compound, space group, case, theory, remark, result
gaseous TiCl2(OMe)2, -, name: dichlorodimethoxotitanium, ωB97X-D3(BJ), -, ZPE 2.369 eV
amorphous In-Ga-Zn oxide (In:Ga:Zn = 2:2:1), -, "O atom (bonded to 1 In and 2 Ga; 3.37 Å from the defect) at interstitial H (charge +1; as a hydroxyl; nearest metals In at 2.6 Å, In at 2.8 Å, In at 2.9 Å, In at 3.0 Å and Ga at 3.1 Å)", HSE06 on r²SCAN geometries, such values missed their lab check; a learned potential made the glass, ¹⁷O NMR quadrupolar coupling parameter C_Q 5.23 MHz
cubic CaF2, -, point defect As_{i}, r²SCAN with HSE06 band edges, a lower state may be missing; a charge may not be stable; the host's gap may be too narrow, (+/0) thermodynamic transition level above the valence band edge 6.02 eV; (+/0) thermodynamic transition level below the conduction band edge 3.42 eV; (0/-) thermodynamic transition level above the valence band edge 6.06 eV; (0/-) thermodynamic transition level below the conduction band edge 3.39 eV
amorphous 3:2:1 indium-gallium-zinc oxide, -, "O atom (bonded to 2 In, 1 Ga and 1 Zn at 1.78 to 2.47 Å), defect-free, quenched sample 2", DFT (r2SCAN), such values missed their lab check; a learned potential made the glass, ¹⁷O NMR quadrupolar coupling parameter C_Q 4.42 MHz; EFG tensor asymmetry 0.85
isolated neutral Sb–Pb atom pair, -, "lowest electronic state found, head-on collision, by centre-of-mass energy", scalar-relativistic CCSD(T), not checked against measurements, classical turning point at 300 eV 1.046 Å
amorphous HfO2 with 6.7 OH/nm², -, "reaction O-H* + Hf(NMe2)4 → O-Hf(NMe2)3* + HNMe2 (Hf(NMe2)4 = tetrakis(dimethylamido)hafnium) at a full inhibitor layer of acetylacetone (enol) (bound by Hacac + OH* → C5H7O2* + H2O; 3.3 per nm²), 1.19 nm² cell, gas at 10 Pa", transition-state theory on rev-vdW-DF2//r²SCAN+rVV10, "not checked against measurements; a surface atom is drawn up, over an unknown barrier; from a constrained structure, not a true saddle; one patch of a glass that a learned potential made; the top may be a constrained point on the way into the layer; the true top may be higher; with estimated vibrations", "log10 of the site-normalized net reaction rate in s⁻¹ at 150 °C, with competing channels neglected -24.6; log10 of the site-normalized net reaction rate in s⁻¹ at 250 °C, with competing channels neglected -20.9; log10 of the site-normalized net reaction rate in s⁻¹ at 350 °C, with competing channels neglected -18.4"
Mo((CH3)3CN)Cl2 surface species on the (110) facet of Mo, -, -, rev-vdW-DF2, "a bond is so stretched that an adsorbate may be little more than its pieces; some starts fell apart, so it may be short-lived", r(C–N) within the adsorbate 1.53 Å; r(Mo–Cl) within the adsorbate 2.45 Å
Si2ON2, Cmc21, interstitial Cl, r²SCAN with HSE06 band edges, a lower state may be missing, 0–0 transition energy for electron capture starting from charge state 0 4.60 eV; relaxation energy for electron capture in charge state 0 1.40 eV; avg. phonon energy (e⁻ capture at q = 0) 72 meV; lower-bound Huang-Rhys factor for capture of an electron by the defect with charge 0 19.4; configuration-coordinate crossing-point barrier for electron capture by the 0 charge state 1.83 eV; FWHM at 300 K of the luminescence from electron capture by a centre of charge 0 0.79 eV
isolated neutral He–Pb atom pair, -, lowest electronic state found, scalar-relativistic r²SCAN, -, energy of the second-lowest electron configuration found relative to the lowest at r = 2.4 Å 0.59 eV; energy of the second-lowest electron configuration found relative to the lowest at r = 2.6 Å 0.39 eV
amorphous InGaZnO4 of low density (5.53 g/cm³), -, "Zn atom (bonded to 5 O at 1.91 to 2.41 Å), defect-free, quenched sample 1", HSE06 on r²SCAN geometries, such values missed their lab check; a learned potential made the glass, ⁶⁷Zn NMR quadrupolar coupling parameter C_Q -19.6 MHz
polar orthorhombic (Pca21) ZrO2 with Al on 9.38% of the cation sites and V on 9.38% of the cation sites, -, "stress-free, one quasi-random Zr26Al3V3O64 cell, single domain, axis 1 the long one and 3 along the polarization as counted from fluorite", DFT (r2SCAN), not checked against measurements; the polar phase is strongly distorted, e31 piezoelectric coefficient -3.95 C/m²; e32 piezoelectric coefficient -2.02 C/m²; e15 piezoelectric coefficient -0.96 C/m²; e24 piezoelectric coefficient 1.03 C/m²
O_i in a-In-Ga-Zn-O (In:Ga:Zn = 4:2:3), -, "at a site where it rests at charge 0 as a peroxide ion, with O bonded to Zn at 1.91 Å, Zn at 2.05 Å, and O bonded to In at 2.13 Å, In at 2.28 Å, In at 2.52 Å", DD-PBE0, "a learned potential made the glass; not checked against measurements, and a related check on crystals missed; a single hole may be bound too weakly; one site in one model", defect correlation energy U_eff -1.58 eV